the gas-phase dissociative ionization e⁻ + GaMe2(CH2Ph) → GaMe(CH2Ph)⁺ + CH3 + 2 e⁻ was studied in r2SCAN-D4//ωB97X-D3(BJ) (remark: not checked against measurements), where its thermochemical threshold energy at 0 K equals 8.79 eV.
The initial uptake of (cyclopentadienyl)tris(dimethylamido)hafnium after the inhibitor benzaldehyde (100 Pa; a full layer wherever it stays) on clean tungsten (110) versus OH-terminated amorphous SiO2 (4.1 OH/nm²) (precursor at 10 Pa) was studied in transition-state theory on optB88-vdW//r2SCAN+rVV10 (no better than guessing on published processes) (remark: r2SCAN+rVV10 missed its lab check on sticking probabilities; first steps on ideal surfaces, not a film's selectivity; one patch of a glass that a learned potential made; the slab has a lower form; this approach missed its lab check on selectivity; uptake on W(110) is rough), where its log10 of the uptake rate on W(110) over that on SiO2 (150 °C) equals -10.7, its log10 of the uptake rate on W(110) over that on SiO2 (250 °C) equals -10.8 and its log10 of the uptake rate on W(110) over that on SiO2 (350 °C) equals -10.8.
Within scalar-relativistic CCSD(T), an isolated pair of neutral Mo and Hf atoms (lowest electronic state found, head-on collision, by centre-of-mass energy) (remark: not checked against measurements; lacks spin-orbit coupling, which matters here; less sure, as one determinant describes the pair poorly) is found to have a distance of closest approach (at 1 eV) of 1.758 Å and a distance of closest approach (at 3 eV) of 1.687 Å.
Within binary-encounter-Bethe (BEB) theory on Hartree-Fock orbitals with an ωB97M-V threshold, gaseous GeCl2 (name: germanium dichloride) (remark: not checked against measurements) is found to have a total electron-impact ionization cross section at 100 eV of 9.04 Å², a total electron-impact ionization cross section at 200 eV of 6.83 Å², a total electron-impact ionization cross section at 500 eV of 3.85 Å² and a total electron-impact ionization cross section at 1000 eV of 2.29 Å².
The reaction [C4H9S]* + Mo(C6H6)2 → [C4H9S]Mo(C6H6)* + C6H6 at a full inhibitor layer of butanethiol (bound by BuSH → C4H9S* + ½ H2; 5.6 per nm²) on bare TiN(100) (1.78 nm² cell, gas at 10 Pa) was studied in transition-state theory on r2SCAN+rVV10 (remark: not checked against measurements; a structure isn't fully relaxed; from a constrained structure, not a true saddle; its electronic state is in doubt; the reference layer relaxed to a lower form; with estimated vibrations), where its log10 of the reaction probability per collision (250 °C) equals -54.5.
Interstitial copper (Cu_{i}) diffusion in N5Ta4 [I4/m] was studied in HSE06 on r2SCAN geometries (remark: not checked against measurements; a lower path may be missing; a hybrid on so coarse a k-mesh is unreliable in a metal), where its migration barrier (along [001]) equals 4.25 eV.
Within PBE0-D4//rev-vdW-DF2, gaseous WC4F6O4 in the saturated vapor over solid W2(O2CCF3)4 (molecules joined by long bonds, space group P-1, 1 formula unit per primitive cell, hypothetical packing copied from the Mo analogue) (remark: the same calculation in rev-vdW-DF2 missed its lab check on differences between like compounds; melting and decomposition are ignored; this method overstates metal-organics' vapor pressures, on average over tenfold; a very soft mode may overstate the entropy and pressure) is found to have a mole fraction (at the temperature where the vapor pressure is 1 Torr) of 7.2e-35.
Within HSE06 on r2SCAN geometries, an O atom (bonded to 3 In and 1 Zn; 3.22 Å from the defect) at interstitial H (charge +1; as a hydroxyl; nearest metals Ga at 2.5 Å, Ga at 2.5 Å, In at 2.7 Å, In at 2.7 Å and In at 3.0 Å) in a-InGaZnO4 (cooling rate 3 K/ps) (remark: such values missed their lab check; a learned potential made the glass; the sign means little, as η is near 1) is found to have a quadrupole coupling C_Q of ¹⁷O of 2.74 MHz.
the gas-phase dissociative ionization e⁻ + SnCl3(NEt2) → SnCl3 + NEt2⁺ (rearranged) + 2 e⁻ was studied in r2SCAN-D4//ωB97X-D3(BJ) (remark: not checked against measurements), where its thermochemical threshold energy at 0 K equals 7.47 eV.
A C atom (in C4F5; bonded to 2 F and C) of reacted hexafluorobutadiene (split into C4F5 (on N) and F (on Si)) on non-crystalline Si3N4 functionalized with NH2 at 4.3 groups/nm² and NH at 4.3 groups/nm² (coverage 0.86 per nm²) was studied in r2SCAN+rVV10 (remark: one small patch, and a learned potential made the glass; the surface is metastable, as it has a lower form; other products may be lower), where its shortest bond length C-F equals 1.31 Å, its longest bond length C-F equals 1.32 Å, its bond length C-C equals 1.33 Å and its height above the adsorbate-free surface's top heavy atom equals 1.9 Å.
an antiparallel bilayer of SnS2 in AbC AcB stacking (at +4% biaxial strain, sites lettered from the bottom, anions in capitals) was studied in HSE06 on r2SCAN+rVV10 geometries (remark: not checked against measurements), where its mean electrostatic potential at the upper layer's atoms minus the lower's equals 12.0 mV.
A Zn atom (bonded to 4 O and 1 H; to 4 O without the defect; 1.88 Å from the defect) at an O vacancy holding one H (charge +1; as H on metal; the missing O was bonded to 2 Ga and 1 Zn; nearest metals Ga at 1.8 Å, Zn at 2.0 Å, Ga at 2.5 Å, Zn at 3.1 Å and Ga at 3.3 Å) in amorphous Ga-Zn oxide (Ga:Zn = 2:1) was studied in LAK on r2SCAN geometries (remark: such values missed their lab check; a learned potential made the glass), where its quadrupole coupling C_Q of ⁶⁷Zn equals 16.6 MHz.